Calculated properties

[r²SCAN] In-Ga-O in the amorphous phase (In:Ga at. ratio 1:2), H atom (of a hydroxyl; nearest O at 0.984 and 1.80 Å; its O has Ga at 1.88 Å (which has 4 O), Ga at 1.91 Å (5 O)) at interstitial H (charge +1; as a hydroxyl; nearest metals Ga at 2.6 Å, Ga at 2.6 Å, Ga at 2.7 Å, Ga at 3.1 Å and In at 3.3 Å) (remark: such values missed their lab check, which had only other elements; a learned potential made the glass; includes a lasting rearrangement of the glass): quadrupole coupling C_Q of ²H = 0.232 MHz, field-gradient asymmetry η = 0.08
[LAK on r2SCAN geometries] amorphous multicomponent oxide with In, Ga and Zn cations in a mole ratio of 2:3:1, H atom (neighbours Ga at 1.58 Å (which has 4 O), In at 2.26 Å (4 O); nearest O at 2.52 and 2.57 Å) at an O vacancy holding two H (charge +2; as one H on metal and a hydroxyl; the missing O was bonded to 2 In and 2 Ga; nearest metals Ga at 1.9 Å, Ga at 2.4 Å, In at 2.5 Å, In at 3.0 Å and In at 3.4 Å) (remark: such values missed their lab check, which had only other elements; a learned potential made the glass): quadrupole coupling C_Q of ²H = 0.076 MHz, field-gradient asymmetry η = 0.11
[LAK on r2SCAN geometries] In-Ga-O in the amorphous phase (In:Ga at. ratio 1:1), H atom (neighbours Ga at 1.70 Å (which has 2 O), In at 2.14 Å (5 O); nearest O at 2.39 and 2.70 Å) at an O vacancy holding one H (charge -1; as H on metal; the missing O was bonded to 3 In and 1 Ga; nearest metals Ga at 1.5 Å, In at 2.4 Å, In at 2.4 Å, In at 2.5 Å and Ga at 3.6 Å) (remark: such values missed their lab check, which had only other elements; a learned potential made the glass; it may ionize in a larger cell; metals trap two of the electrons, and in HSE06 such forms are almost never as stable as charge +1): quadrupole coupling C_Q of ²H = 0.057 MHz, field-gradient asymmetry η = 0.12